DFT results

HSE predicts that AmCs8O6 in #148 has a calculated direct band gap of 1.75 eV. HSE predicts that C30H36Cl4Mn2N6 in #2 has a calculated direct band gap of 3.68 eV. r2SCAN+rVV10 gives C32H28N2S4 in #2 a calculated direct band gap of 2.86 eV. HSE predicts that C15H14INO in P21 has a calculated direct band gap of 3.51 eV, a bandgap calculated with spin–orbit coupling (SOC) of 3.49 eV and a calculated minimum direct band gap with spin-orbit coupling of 3.50 eV. r2SCAN+rVV10 predicts that PtAgCsBr6 in #149 has a calculated direct band gap of 1.22 eV and a bandgap calculated with spin–orbit coupling (SOC) of 1.19 eV. HSE predicts that TlSbF6 in #166 has a calculated direct band gap of 5.87 eV, a bandgap calculated with spin–orbit coupling (SOC) of 5.58 eV and a calculated minimum direct band gap with spin-orbit coupling of 5.82 eV. r²SCAN gives Na3TcO4 in P2/c a calculated direct band gap of 0.23 eV. HSE gives Ni2TeO3Cl2 in #11 a calculated direct band gap of 3.89 eV and a bandgap calculated with spin–orbit coupling (SOC) of 3.71 eV. HSE gives Be2MgCaH8 in #147 a calculated direct band gap of 5.52 eV and a bandgap calculated with spin–orbit coupling (SOC) of 5.19 eV. r2SCAN+rVV10 predicts that Hg3S2I2 in #74 has a calculated direct band gap of 1.89 eV and a bandgap calculated with spin–orbit coupling (SOC) of 1.68 eV. Measurements on it find a band gap of 2.25 eV (indirect). HSE predicts that Cs2UIBr5 in I4mm has a calculated direct band gap of 3.06 eV. HSE predicts that Zn2AgRbCl6 in #15 has a calculated direct band gap of 4.61 eV and a bandgap calculated with spin–orbit coupling (SOC) of 4.53 eV. r2SCAN+rVV10 predicts that SnRb4S4 in #218 has a calculated direct band gap of 3.00 eV and a bandgap calculated with spin–orbit coupling (SOC) of 3.00 eV. HSE gives ZnNi4O8 in R-3m a calculated direct band gap of 1.48 eV. HSE gives Na6SbO5I in #216 a calculated direct band gap of 2.96 eV, a bandgap calculated with spin–orbit coupling (SOC) of 2.90 eV and a calculated minimum direct band gap with spin-orbit coupling of 2.93 eV. r²SCAN gives PdAg2LiCl6 in #1 a calculated direct band gap of 0.74 eV. HSE gives K2C3O5N4 in #14 a calculated direct band gap of 2.66 eV and a bandgap calculated with spin–orbit coupling (SOC) of 2.66 eV. HSE gives CeK2TeO6 in #225 a calculated direct band gap of 3.51 eV, a bandgap calculated with spin–orbit coupling (SOC) of 3.30 eV and a calculated minimum direct band gap with spin-orbit coupling of 3.41 eV. HSE predicts that CdAc2Cl8 in #12 has a calculated direct band gap of 5.16 eV, a bandgap calculated with spin–orbit coupling (SOC) of 5.08 eV and a calculated minimum direct band gap with spin-orbit coupling of 5.14 eV. HSE predicts that Y3NiAlS7 in P63 has a calculated direct band gap of 3.02 eV. HSE gives CeCa4N4 in #12 a calculated direct band gap of 1.28 eV and a bandgap calculated with spin–orbit coupling (SOC) of 1.12 eV. HSE gives NpYK2Se4 in #10 a calculated direct band gap of 1.58 eV. HSE predicts that CuNi2TeO6 in P1 has a calculated direct band gap of 2.99 eV and a bandgap calculated with spin–orbit coupling (SOC) of 2.95 eV. HSE predicts that NiZn2SbO6 in #11 has a calculated direct band gap of 1.47 eV and a bandgap calculated with spin–orbit coupling (SOC) of 1.28 eV.